DFT results

## Ir₂YO₆, (112̄0) slab, about 10 Å thick (on the ordered crystal's own axes)
HSE results
remark: not the ground state
magnetic moment per atom: 0.11 μ_B/atom

## YMg₄Sr₃ in P4/mmm, #123, neutral Sr interstitial (Srᵢ), 32-atom cell
r²SCAN results
remark: doubtful: the result may have an error that comes from the set-up or the analysis
maximum change in position of a host atom: 2.506 Å

## AlCoTi in P6₃/mmc, #194, (101̄0) facet, 3.6 Å film
r²SCAN results
mean nearest-neighbor separation: 2.161 Å
slab thickness between the outermost nuclei: 2.857 Å
shortest interatomic contact: 1.966 Å

## Sn3GeSi2 in I-4m2
LDA results
average volume per atom: 27.2 Å^3/atom

## SnSbTe3 in P21/m, sheet, 2 layers
LDA results
vacuum work function: 5.11 eV

## Cu4O3 in I41/amd, N substituting for O (site 1 of 2), 16.7% N
r²SCAN results
remark: doubtful
DOS within ~0.4 eV of EF: 0.320 states/eV per atom
net spin magnetic moment per cell: 2.188 Bohr magnetons
largest atomic spin magnetic moment: 0.348 Bohr magnetons

## IrTiGe in P6̄2c, #190, Sb replacing Ge (Sb_{Ge}), 1 in 12
GGA-PBEsol results
substitution energy: 0.66 eV

## SnPdSe₃ in C2/m, #12, neutral Pd vacancy (V_{Pd}), 30-atom cell
PBEsol+SOC results
remark: doubtful: the moment doesn't fit the electron count, so bands are partly filled on this k-mesh
net spin magnetic moment per cell: 1.776 Bohr magnetons
largest atomic spin magnetic moment: 0.219 Bohr magnetons
maximum on-site orbital magnetic moment (absolute value): 0.007 Bohr magnetons